Simulation summary

compound  symmetry  system  method  remark  formation enthalpy [eV]
RhAgTe4  P2/m  neutral Te vacancy (3-fold site), 24-atom cell, from the pure elements  DFT (r2SCAN)  -  1.4
Ca2Pt3AgGe4  P-4m2, #115  neutral calcium vacancy defect, 30-atom cell, from the pure elements  r2SCAN+SOC  -  3.6
CaCo3V4O12  Im-3, #204  neutral antisite cobalt on the vanadium sublattice, 40-atom cell, from the pure elements  DFT-PBEsol  doubtful  3.4
Mo5S6Se4  Cm  neutral S-on-Mo antisite (next to 5 S and 1 Se), 30-atom cell, from the pure elements  DFT (LDA)  doubtful: it includes the strain energy of another functional's geometry  5.3
Mg2ZrTiN4  P2/m, #10  neutral zirconium vacancy defect, 48-atom cell, from the pure elements  hybrid DFT (HSE06)  doubtful: it includes the strain energy of another functional's geometry  12.3
HfTeHI  R3m, #160  neutral antisite iodine on the tellurium sublattice, 28-atom cell, from the pure elements  HSE06+D3(BJ)  doubtful: it includes the strain energy of another functional's geometry  0.8
Ba2HgAsBi  Cc, #9  neutral interstitial hydrogen, 30-atom cell, from the pure elements  DFT (LDA)  doubtful: it includes the strain energy of another functional's geometry  0.3
SrPd4Si2  P42/mnm  neutral B interstitial, 28-atom cell, from the pure elements  DFT-PBEsol  -  1.2
Ga5AlAs2Sb4  Pmm2, #25  neutral gallium vacancy defect (site 3 of 5), 24-atom cell, from the pure elements  DFT (r2SCAN)  -  2.7
Sn3Ge7Si2  C2  neutral Sn vacancy (next to 3 Ge and 1 Sn), 36-atom cell, from the pure elements  hybrid DFT (HSE06)  doubtful: it includes the strain energy of another functional's geometry  1.7
InAl3P2As2  P-4m2, #115  neutral antisite arsenic on the aluminum sublattice (next to 2 As and 2 P), 32-atom cell, from the pure elements  DFT-PBEsol  -  2.3
Mo2Al  P-3m1, #164  neutral aluminum vacancy defect, 27-atom cell, Al-rich  PET-OMat-S (machine-learned potential)  -  2.7